Computed values

1. aqueous-phase scission of the gallium–arsenic bond in Ga(OH)2(H2O)-AsH2 (a molecular model for GaAs) by H2SO4, reactants plus 3 explicit H2O, preformed etchant complex conc. 1 M, incoming group attaches to the metal first: ωB97M-V/SMD//B3LYP-D4 (remark: this method missed its lab check; includes the metal's uptake of water; the metal may hold too few waters) electronic energy of the first intermediate relative to the separated reactants (with the bond whole and no new group other than water on the metal) -92.0 kJ/mol